First-principles data

## bare CoSi2(111), ending in a Si-Co-Si trilayer, surface Si atom (bonded to 3 Co and 3 Si, and to O of the adsorbate; 0.1 Å below the adsorbate-free surface's top heavy atom) beside intact adsorbed acetic acid, coverage 0.91 per nm²
r2SCAN ΔSCF on r2SCAN+rVV10 geometries results
remark: its lab check passed, but had no case like this; at best metastable, as a reacted form is lower
binding energy Eb of the silicon 2p3/2 level with respect to the Fermi energy after calibration to one experimental line: 99.73 eV
Si 2p3/2 binding energy shift relative to the substrate peak: 0.34 eV
Si 2p3/2 CLS in the initial-state approximation, relative to the substrate peak: 0.33 eV
Si 2p3/2 core-level shift from the substrate line (final-state part only): 0.01 eV

## surface decomposition of H2O* to OH* + H* on the Si termination of TaSi2(10-12)
r2SCAN+rVV10//rev-vdW-DF2 results
remark: not checked against measurements
reaction energy for separately adsorbed reactants and products: -1.20 eV